Calculations on the reaction SiN(CH3)2* + H* → HN(CH3)2* + Si* on Si-terminated C49-TiSi2(021) (axes a < c < b) with rev-vdW-DF2 (remark: not checked against measurements) yield a surface reaction energy ΔE, each adsorbate in its own cell of 0.41 eV.

Calculations on *SiClI3 → *SiClI2 + *I on TaSi2(10-12) (Si-terminated) with r2SCAN+rVV10//rev-vdW-DF2 (remark: not checked against measurements; the surface itself rearranges) yield a surface reaction energy ΔE, each adsorbate in its own cell of -1.68 eV.

Calculations on splitting of SiH3OC(CH3)(CHC(CH3)(O))* on Mo(111) into co-product adsorbates acetylacetonate (acac*) and SiH3* (acac: acetylacetonate) with optB88-vdW//rev-vdW-DF2 (remark: not checked against measurements; a lower, chelated state may have been missed) yield a surface reaction energy ΔE, each adsorbate in its own cell of -1.58 eV.

With rev-vdW-DF2, we obtain for the decomposition of the TaCl adsorbate to Ta and Cl adatoms on aluminum-terminated Al3Ta(110) (remark: this method puts whole depositions too far uphill) a surface reaction energy ΔE, each adsorbate in its own cell of 0.77 eV.

With RPBE//rev-vdW-DF2, we obtain for the reaction CH2NH2* → CH2NH* + H* on Si-terminated TiSi(210) (axes b < c < a) (remark: not checked against measurements) a surface reaction energy ΔE, each adsorbate in its own cell of 0.21 eV.

With rev-vdW-DF2//r2SCAN+rVV10, we obtain for the etch step *Al + *Cl → AlCl(g) (the Al is an adatom, and takes Cl from the terrace) on RuAl(110) surface carrying 1.0 Cl atoms per nm² on its terrace (1.00 nm² cell) (remark: not checked against measurements; its electronic state is in doubt; r2SCAN+rVV10's magnetism here may be an artefact) an energy change of reaction through to fully separated products of 2.76 eV, a reaction energy excluding product desorption of -0.23 eV and an energy of the desorbed gaseous product relative to its adsorbed state of 2.99 eV.

Calculations on the reaction RuO3(OH)* + H2 → RuHO3* + H2O on Cu2O(100) with 5.6 bridging OH per nm² (a model of copper's native oxide), carrying the product of O-H* + RuO4 → O-RuO3(OH)* (1.43 nm² cell) with rev-vdW-DF2//r2SCAN+rVV10 (remark: not checked against measurements; its electronic state is in doubt; the precursor's own reaction is doubtful) yield an E(adsorbed products) − E(separated reactants) of -0.46 eV and an energy cost of desorbing the volatile by-product of 0.49 eV.

Calculations on SiH3SiH2SiH2(a) → SiH3SiH2(a) + SiH2(a), NiSi(111), Ni/Si termination with r2SCAN+rVV10//rev-vdW-DF2 (remark: not checked against measurements) yield a surface reaction energy ΔE, each adsorbate in its own cell of -0.69 eV.

Calculations on CCCC* → CCC* + C* on Ir(211) with rev-vdW-DF2 (remark: not checked against measurements) yield a surface reaction energy ΔE, each adsorbate in its own cell of -0.14 eV.

With rev-vdW-DF2, we obtain for the bond scission of adsorbed SiFN(CH3)2 that gives N(CH3)2* and SiF* on the Si-terminated (111) surface of CoSi2 (remark: not checked against measurements) a surface reaction energy ΔE, each adsorbate in its own cell of 0.08 eV.

With r2SCAN+rVV10, we obtain for the reaction Zr-O + NH3 → Zr-NH2 + H-O of one molecule with one Zr-O bond in ZrO2 glass (mean over 3 typical bonds) (remark: this method missed its lab check on reaction energies; a learned potential made the glass; the search is unsure in glasses with a metal; at some sites the attacked bond doesn't fully break; at some sites it includes a lasting rearrangement of the glass) a reaction energy relative to the gas-phase molecule and the pristine glass (negative = exothermic) of 1.77 eV.

Calculations on the reaction Ru(C5H5)* + H2 → RuH* + CpH on TiN(111), with a full layer of O in the places of the next N, and H on one O in three, carrying the product of O-H* + RuCp2 → O-Ru(C5H5)* + CpH (0.93 nm² cell) with r2SCAN+rVV10 (remark: not checked against measurements) yield a reaction energy including product desorption, relative to the separated reactants of 3.04 eV and a net reaction energy with reactants and products at infinite separation and the surface annealed of 2.57 eV.

Calculations on the reaction Be (adatom) + In (top layer) → Be (top layer) + In (adatom) (an adatom's exchange into the top layer) on clean InAs (110) (1.57 nm² cell) with r2SCAN+rVV10 (remark: not checked against measurements) yield a reaction energy, E(products) − E(reactants) of -1.41 eV.

With rev-vdW-DF2//r2SCAN+rVV10, we obtain for the reaction SiH2CH3* → SiH2* + CH3* (decomposition of an adsorbed fragment; the group's CH3 moves to a surface Si atom that is three or more bonds from its site, and its Si atom bonds to a surface Ge atom that is two bonds from its site) at the two atoms of one dimer (Si-SiH2CH3 and Si-H) on otherwise clean Si0.5Ge0.5(001)-2×1, strained to the lattice of Si (−2.0%) (2.36 nm² cell) (remark: not checked against measurements; one random arrangement of the alloy) a reaction energy to the product at the most stable site found of -0.30 eV.

Calculations on HCHO* → CH2* + O* on Al/Co-terminated CoAl(110) with rev-vdW-DF2 (remark: not checked against measurements) yield a surface reaction energy ΔE, each adsorbate in its own cell of -0.58 eV.

With optB88-vdW//rev-vdW-DF2, we obtain for the reaction CH3C(O)2CHC(CH2)O* + O* → CH3C(O)2CHC(CH)O* + OH* on the Ru(10-15) surface (remark: not checked against measurements) a surface reaction energy ΔE, each adsorbate in its own cell of 0.85 eV.